Computed values

amorphous Ga-Zn-O with Ga:Zn = 2:1, Zn atom (with a share of the trapped electrons; neighbours O at 1.95, 1.98 and 2.06 Å; nearest metal Ga at 2.31 Å; 2.45 Å from the defect) at interstitial H (charge -1; as a hydroxyl; nearest metals Zn at 2.2 Å, Zn at 2.5 Å, Ga at 2.5 Å, Ga at 2.7 Å and Ga at 2.7 Å) by r²SCAN ΔSCF (remark: not checked against measurements; a learned potential made the glass; the structure isn't a minimum in HSE06; metals trap two of the electrons; includes a lasting rearrangement of the glass; without the cell's charged background, about 0.2 eV higher per unit of positive charge) → ΔEB(Zn 2p) with respect to the pristine-film Zn average -0.40 eV
monoclinic ZrO2 [P21/c], Ta on Zr's site next to interstitial H, charge -1, spin 1/2, about C1 symmetry, nucleus: O with 2 Zr at 2.02 to 2.11 Å, 1 Ta at 2.09 Å and 1 H at 2.15 Å, 2.09 Å from the atom with the most spin by r²SCAN on HSE06 geometries → ¹⁷O quadrupole coupling constant -1.86 MHz, N↑ − N↓ in the atom's Voronoi cell 0.032 electrons
4H-CSi [P6_3mc], Be_Si–P_Si pair, 4H polytype, charge 0, spin 1/2, on the hexagonal site of Si and the quasi-cubic site of Si, about C1 symmetry, nucleus: P with 4 C at 1.78 to 1.84 Å, part of the defect, 4.51 Å from the atom with the most spin by HSE (remark: the isotropic part lacks core polarization) → ³¹P Fermi contact hyperfine constant 0.12 MHz, dipolar ³¹P hyperfine coupling T (A∥ = A_iso + 2T) 1.06 MHz
α-cristobalite SiO2(101) slab with 4.9 single Si–OH groups per square nanometer of surface, reaction O-AlBr2* + NH3 → O-AlBr(NH2)* + HBr (co-reactant's ligand exchange; following O-H* + AlBr3 → O-AlBr2* + HBr; the grafted Al is bonded to one O and one OH of the surface), 1.63 nm² cell by HSE06-D3(BJ)//r²SCAN+rVV10 → computed electronic gap of the thin slab model with its surface states prior to the reaction step 6.64 eV, ε_HOMO of the starting slab relative to the vacuum level -8.39 eV, vacuum-referenced LUMO level of the slab prior to the reaction -1.75 eV
N out-diffusion at Al-terminated RuAl(100), the most weakly bound atom of an adsorbed layer of 5.6 N atoms/nm² (4 per cell), with the others left on the surface, from its most stable site 2.15 to 4.3 Å deep to that up to 2.15 Å deep by RPBE + harmonic transition-state theory on rescaled rev-vdW-DF2 geometries and vibrations (remark: not checked against measurements) → log₁₀ rate constant (s⁻¹) at 200 °C -4.4, log₁₀ rate constant (s⁻¹) at 300 °C -1.4, log₁₀ rate constant (s⁻¹) at 400 °C 0.8
aqueous-phase oxidation of SiH2(GeH3)-GeH3 (a model cluster for SiGe) with Cl2 at the Si-Ge bond, 3 further explicit waters, etchant at 1 mol/L, one-step oxidation by r²SCAN-D4/SMD//B3LYP-D4 (remark: this method missed its lab check) → complexation free energy at 25 °C (reactant complex minus separated reactants) 29.4 kJ mol⁻¹, transition-state free energy relative to infinitely separated reactants at 25 °C (Si–Cl and Ge–Cl bonds form as Si–Ge and Cl–Cl bonds break) 68.4 kJ mol⁻¹, ΔGPC relative to isolated reactants (T = 25 °C) -306.8 kJ mol⁻¹
the reaction SiI4* → SiI3* + I* on Ni/Si-terminated NiSi(010) (axes b < a < c) by RPBE//rev-vdW-DF2 (remark: it probably has a faster way to split; an earlier saddle may be higher; a reactant or product has no intact minimum) → saddle-point energy with respect to the gaseous reactant -0.67 eV
unmodified nickel (111), ordered monolayer of the phosphonic acid C12H11O3P (R-PO(OH)2 → RPO3H* + ½ H2, R = biphenyl-4-yl), 3.21 molecules per nm², 1 per cell by rev-vdW-DF2 → average number of bonds formed with the substrate 2 per molecule, mean bond length between adsorbate O and surface Ni 1.97 Å